First-principles data

rev-vdW-DF2 predicts that the reaction Rh(hfac)(CO)2* → Rh(hfac)(CO)* + CO* on Rh(111) precovered with 15.9 Zn per nm² (1.57 nm² cell, hfac: hexafluoroacetylacetonate) (remark: the barrier may be too high, as the path starts above the reactants' lowest state) has a Rh-C distance in the transition state (breaking bond) of 2.95 Å, a magnitude of the transition state's imaginary frequency (rigid slab) of 38 cm-1, a net Bader charge on the adsorbate in the transition state of -0.91 e and a zero-point correction to the forward barrier of -0.04 eV.